Computed values

Within PET-OMat-S+D3(BJ) (machine-learned potential), Ga4BSb5 (space group I-4m2) (remark: without LO-TO splitting) is found to have a maximum zone-center phonon frequency (no LO-TO splitting) of 479 cm⁻¹. CsSrH2F (space group P4/mmm) (pressurized to 0.5 GPa) was studied in HSE06 (remark: without LO-TO splitting), where its maximum zone-center phonon frequency (no LO-TO splitting) equals 1058 cm⁻¹. Within r²SCAN, In3N2P (space group P3m1) (under uniaxial strain of +3% in the [11-20] direction) (remark: without LO-TO splitting) is found to have a maximum zone-center phonon frequency (no LO-TO splitting) of 546 cm⁻¹. BiCu2Sn4 (space group R-3m) was studied in r²SCAN (remark: without LO-TO splitting), where its maximum zone-center phonon frequency (no LO-TO splitting) equals 158 cm⁻¹. MgBe2P2 (space group P-3m1) was studied in PBEsol (remark: without LO-TO splitting), where its maximum zone-center phonon frequency (no LO-TO splitting) equals 527 cm⁻¹. Within PBEsol, ZrMo5C6 (space group P4/mmm) (remark: without LO-TO splitting) is found to have a maximum zone-center phonon frequency (no LO-TO splitting) of 670 cm⁻¹. B4PAsSb2 (space group R3m) (under uniaxial strain of +1% in the [11-20] direction) was studied in r²SCAN (remark: without LO-TO splitting), where its maximum zone-center phonon frequency (no LO-TO splitting) equals 756 cm⁻¹. Within PBEsol, La3Ga2 (space group I4/mmm) (on the lattice of La3Cd2) (remark: without LO-TO splitting) is found to have a maximum zone-center phonon frequency (no LO-TO splitting) of 111 cm⁻¹. Within PBEsol, Sc3Ru2Ni (space group Cmmm) (remark: without LO-TO splitting) is found to have a maximum zone-center phonon frequency (no LO-TO splitting) of 272 cm⁻¹. Within r²SCAN, TiMnRhGe (space group F-43m) (at the lattice parameters of TiMnRhSn) (remark: doubtful; without LO-TO splitting) is found to have a maximum zone-center phonon frequency (no LO-TO splitting) of 206 cm⁻¹. Within PBEsol, La2RhAu (space group R3m) (remark: without LO-TO splitting) is found to have a maximum zone-center phonon frequency (no LO-TO splitting) of 141 cm⁻¹. In4AlN5 (space group R3m) was studied in r²SCAN (remark: without LO-TO splitting), where its maximum zone-center phonon frequency (no LO-TO splitting) equals 761 cm⁻¹. Within HSE06, Ta2TiSi3C6 (space group P3m1) (remark: without LO-TO splitting) is found to have a maximum zone-center phonon frequency (no LO-TO splitting) of 799 cm⁻¹. PbZn2Te3 (space group Imm2) was studied in r²SCAN (remark: without LO-TO splitting), where its maximum zone-center phonon frequency (no LO-TO splitting) equals 176 cm⁻¹. Within PET-OMat-S (machine-learned potential), BAl3P2Sb2 (space group Cm) (remark: without LO-TO splitting) is found to have a maximum zone-center phonon frequency (no LO-TO splitting) of 547 cm⁻¹. ScPd2Ga2 (space group P-3m1) was studied in PET-OMAD-S (machine-learned potential) (remark: without LO-TO splitting), where its maximum zone-center phonon frequency (no LO-TO splitting) equals 246 cm⁻¹.